Calculated properties

formula & space group & case & functional & remark & result \\
\hline
SrBi2TiO6 & R3, rhombohedral & - & DFT-HSE06 & doubtful: the result may have an error that comes from the set-up or the analysis & median energy of the optical transitions 7.093 eV \\
Li2TaBiO6 & R3, rhombohedral & - & HSE06+BSE & - & median energy of the optical transitions 6.101 eV \\
SrSbAsO6 & P312, trigonal & +1.5% shear strain between [1-100] and [0001] & DFT-PBEsol & - & median energy of the optical transitions 9.425 eV; energy relative to the unstrained cell 0.414 meV/atom; shear stress 0.652 GPa \\
MgMoN2 & P63/mmc & +4.5% shear strain between [11-20] and [0001] & HSE06+BSE & - & median energy of the optical transitions 4.511 eV \\
LuScTa2N4O2 & Fmm2 & - & r2SCAN+rVV10 & - & median energy of the optical transitions 4.999 eV \\
ScB3N4 & Amm2, orthorhombic & Imm2 order & SCAN & - & median energy of the optical transitions 6.206 eV \\
ordered YSc0.5Ga0.5N2 & I-4m2, tetragonal & - & DFT-r2SCAN & - & median energy of the optical transitions 5.163 eV \\
CsVBr6 & F-43m & - & DFT-r2SCAN & - & median energy of the optical transitions 1.700 eV \\
N & C2221 & at 1.5 GPa & MS1 & - & median energy of the optical transitions 12.05 eV \\
SrPbHf2O6 & Imm2 & +1.5% biaxial strain in the (100) plane, other dimensions held & DFT-PBEsol & - & median energy of the optical transitions 6.615 eV; energy relative to the unstrained cell 7.016 meV/atom; mean in-plane stress, positive in tension 5.645 GPa \\
RbMgBiCl6 & P312, trigonal & at 3 GPa & HSE06+BSE & - & median energy of the optical transitions 7.752 eV \\
MgTe & F-43m & -4.5% uniaxial strain along [111], other dimensions held & DFT-PBEsol & - & median energy of the optical transitions 4.961 eV; energy relative to the unstrained cell 13.05 meV/atom; uniaxial stress, positive in tension -2.671 GPa \\
pyrite-type GeN2 & - & -3% uniaxial strain along [111], other dimensions held & DFT-PBEsol & - & median energy of the optical transitions 8.191 eV; energy relative to the unstrained cell 15.40 meV/atom; uniaxial stress, positive in tension -19.14 GPa \\
Ge2Bi2S5 & P-3m1, trigonal & - & DFT (LDA) & - & median energy of the optical transitions 2.567 eV \\
Mg2LaTaO6 & R-3, rhombohedral & at 10 GPa & DFT-PBEsol & - & median energy of the optical transitions 8.236 eV \\
Pb5GeO8 & P-1, triclinic & - & LAK & - & median energy of the optical transitions 5.609 eV \\
Sr2SnPtO6 & Fm-3m, cubic & - & EV93 & - & median energy of the optical transitions 5.987 eV \\
CaSbO3 & R-3, rhombohedral & - & Hartree-Fock & - & median energy of the optical transitions 15.27 eV \\
Bi6O8Se & R-3, rhombohedral & - & DFT-PBEsol & - & median energy of the optical transitions 4.531 eV \\
YCl3 & Pmmn, orthorhombic & - & mBJ & - & median energy of the optical transitions 10.41 eV \\
Cu2HgSiSSe3 & Cm & - & DFT-PBEsol & - & median energy of the optical transitions 3.049 eV \\
HBr3 & P21/m, monoclinic & - & r2SCAN+D3(BJ) & - & median energy of the optical transitions 7.516 eV \\
Mg2TeO5 & Cmcm & - & DFT-PBEsol & - & median energy of the optical transitions 9.278 eV \\
SiH4 & C2/c & at 4 GPa & r2SCAN+D3(BJ) & - & median energy of the optical transitions 8.759 eV \\
TlVF8 & Amm2, orthorhombic & - & DFT-PBEsol & - & median energy of the optical transitions 5.423 eV \\
reidite (ZrSiO4) & - & at 8 GPa & DFT-r2SCAN & - & median energy of the optical transitions 10.20 eV \\
Ga2Al2NAs3 & P-4m2, tetragonal & +2.25% biaxial strain in the (001) plane, other dimensions held & DFT-r2SCAN & - & median energy of the optical transitions 4.674 eV; energy relative to the unstrained cell 12.02 meV/atom; mean in-plane stress, positive in tension 4.215 GPa \\
Ca2CuInO3S & P4/nmm, tetragonal & on the lattice of Sr2CuInO3S & DFT-PBEsol & - & median energy of the optical transitions 4.662 eV \\
MgZn5S4Te2 & R3, rhombohedral & - & TASK & - & median energy of the optical transitions 7.122 eV \\
Ag2HfWO6 & R3, rhombohedral & - & DFT-r2SCAN & doubtful: two programs disagree under PBEsol & median energy of the optical transitions 6.548 eV \\
SbP3 & R3, rhombohedral & - & OFR2 & - & median energy of the optical transitions 2.042 eV \\
MgBeZn2S4 & I-42m, tetragonal & - & DFT-r2SCAN & - & median energy of the optical transitions 7.231 eV \\